Simulation summary

amorphous SiO₂ with 4.1 OH groups/nm², C atom (in C3H7Cl2Si; bonded to 2 H, C and Si) of the adsorbed product of the step O-H* + Si(nPr)Cl3 → O-Si(nPr)Cl2* + HCl, coverage 0.69 per nm² by PBEsol ΔSCF on r2SCAN+rVV10 geometries (remark: its lab check passed, but had no case like this; one small patch, and a learned potential made the glass; the surface is metastable, as it has a lower form; the product may have lower forms) → C 1s binding energy (referenced to the vacuum level of the adsorbate-free surface, calibrated to one measured line) 290.13 eV
2H-WSe₂ (monolayer, free-standing), defect: NO_Se by hybrid DFT (HSE06) (remark: such sites, shapes and spins missed their lab check) → M_tot (spin only, q = +1) 0.0 μB, M_tot (spin only, q = 0) 1 μB, M_tot (spin only, q = -1) 0.0 μB
[TiO(OH)₃]⁻ in aqueous solution, tetrahedral, singlet by B3LYP-D4/C-PCM with no outer waters → highest harmonic vibrational frequency 3819 1/cm
gaseous AgCl(NH3), name: amminechlorosilver by r2SCAN-D4//ωB97X-D3(BJ) (remark: not checked against measurements) → vertical IE 9.06 eV, AIE 9.06 eV, vertical electron affinity EA_v 0.49 eV, AEA (anion consists of loosely bound fragments) 0.59 eV, vertical detachment energy of the anion (weakly bound fragments) 1.97 eV
CH2CO adsorbed on Ir(211) by detailed balance with unit sticking on optB88-vdW//rev-vdW-DF2 (remark: the same calculation in rev-vdW-DF2 missed its lab check on binding energies) → base-10 logarithm of the desorption rate constant in s⁻¹ at 200 °C -5.6, base-10 logarithm of the desorption rate constant in s⁻¹ at 300 °C -1.8, base-10 logarithm of the desorption rate constant in s⁻¹ at 400 °C 0.9
isolated slab with 6 metal-atom layers built from bulk antipolar Pbca HfO₂ in the (010) orientation, indexed on a 10.0 × 5.2 × 5.0 Å cell, in-plane lattice relaxed, with areas as cut, bare by r2SCAN+rVV10 (remark: not checked against measurements; the k-mesh can miss a band edge) → electron affinity (EA) based on the bulk conduction band edge, averaged over the top and bottom surfaces 4.39 eV
(Y, Nb) co-doped monoclinic ZrO₂ (P21/c) with 6.25% Y and 6.25% Nb on the cation sites, stress-free, one quasi-random Zr28Y2Nb2O64 cell by DFT (LDA) (remark: not checked against measurements) → mean high-frequency relative permittivity 5.35
H at the Al/TiN coincidence phase boundary with (111) planes facing each other and Ti-terminated TiN, most stable site, one solute atom per 0.90 nm², matched at 13:12 surface cells, rotated by 16.1°, TiN strained by -1.7% and -1.7% by DFT (r2SCAN) (remark: an idealized interface, with no sites tried inside the TiN) → solute-to-nearest-Ti distance for the H solute 1.82 Å, solute-to-nearest-Al distance for the H solute 1.89 Å, Bader charge on the H solute atom -1.00 e, Voronoi cell volume of the H solute 10.4 Å^3